r2SCAN gives Sn_Ge in Ge₂Ni₃Ti in P6₃/mmc, hexagonal (1 in 12) a density of electronic states g(E) within roughly 0.4 eV on either side of the Fermi level of 0.678 states/eV per atom.

PBEsol gives Mn₂NiPd in P4/mmm, tetragonal a density of electronic states g(E) within roughly 0.4 eV on either side of the Fermi level of 0.652 states/eV per atom, a degree of spin polarisation around EF of -36.04 %, a maximum local spin moment of 3.656 μB, a spin-orbit-induced magnetic anisotropy energy (positive for an easy axis) of -0.003 meV atom⁻¹, a uniaxial magnetocrystalline anisotropy constant Ku (positive for easy axis) of -0.036 MJ/m³ and an element-resolved orbital moment for the most magnetic element of 0.011 μB.

LDA gives Ni_Rh in Al₄Ge₂RhY in R3̄m, rhombohedral (1 in 4) a density of electronic states g(E) within roughly 0.4 eV on either side of the Fermi level of 0.267 states/eV per atom.

MS0 gives V_Si⁰ (site 5 of 7) in C₄Ge₃Si₇ in P1, triclinic (28-atom cell) a density of electronic states g(E) within roughly 0.4 eV on either side of the Fermi level of 0.133 states/eV per atom.

PBEsol gives TiRuRhAl in F-43m a density of electronic states g(E) within roughly 0.4 eV on either side of the Fermi level of 0.145 states/eV per atom.

SG4 predicts that AgLa₂Ni in P2₁/m, monoclinic has a density of electronic states g(E) within roughly 0.4 eV on either side of the Fermi level of 0.909 states/eV per atom.

r²SCAN+rVV10 gives Sb_Sn (site 2 of 3) in Sn₅Te₇ in P3̄m1, trigonal (1 in 15) a density of electronic states g(E) within roughly 0.4 eV on either side of the Fermi level of 0.472 states/eV per atom.

AM05 predicts that gamma′-Co₃Ta has a density of electronic states g(E) within roughly 0.4 eV on either side of the Fermi level of 1.101 states/eV per atom.

BEEF-vdW predicts that Cd_Au in AuPd₂ in I4/mmm, tetragonal (1 in 9) has a density of electronic states g(E) within roughly 0.4 eV on either side of the Fermi level of 1.133 states/eV per atom.

r2SCAN gives Al substituting for Co in ZrCo4Au in F-43m (1 in 16) a density of electronic states g(E) within roughly 0.4 eV on either side of the Fermi level of 0.871 states/eV per atom, a degree of spin polarisation around EF of -51.64 % and a maximum local spin moment of 1.849 μB.

N12 predicts that a neutral Pd vacancy in Y5PdCu4 in P4/mmm (40-atom cell) has a density of electronic states g(E) within roughly 0.4 eV on either side of the Fermi level of 0.774 states/eV per atom.

HSE06 gives P_Te (8-fold site) in GeNi₆Te₂ in I4mm, tetragonal (1 in 8) a density of electronic states g(E) within roughly 0.4 eV on either side of the Fermi level of 0.364 states/eV per atom.